## otherwise H-covered Si(110), band of the antisymmetric Si-H stretch of SiH3 bonded to Si (2 modes per cell) at the reacting site before the step Si2H5* → SiH* + SiH4(g) (at two bonded surface atoms (Si-Si2H5 and Si-H)), 1.3 nm² cell
GGA-PBEsol results
remark: not checked against measurements; rough, from few k-points
infrared intensity (per cell, summed over both in-plane directions): 160 km/mol

## α-cristobalite SiO2(101) with 4.9 single silanols per nm², band of the O-H stretch of OH bonded to Si (the lower in wavenumber of 2 such; one mode per cell) at the reacting site after the step O-H* + SiH2I2 → O-SiH2I* + HI, 1.6 nm² cell
GGA-PBEsol results
remark: not checked against measurements; the product may have lower forms; rough, from few k-points
infrared intensity (per cell, summed over both in-plane directions): 670 km/mol